First-principles data

Task: estimate the r2SCAN ΔSCF on r2SCAN+rVV10 geometries result for a surface Zr atom (bonded to 6 O, and to O of the adsorbate; 1.4 Å below the adsorbate-free surface's top heavy atom; one of 2 alike) beside reacted CF3COOH (split into C2F3O2 (on Zr) and H (on O)) on clean m-ZrO<sub>2</sub>(-111) (at a coverage of 0.75/nm²) (remark: its lab check passed, but had no case like this; its calibration, in a metal, may not carry over; other products may be lower; less sure for a transition metal in a compound).
Answer: Zr 3d5/2 core ionization energy (relative to the vacuum level of the surface with no adsorbate, calibrated using one experimental peak) 186.75 eV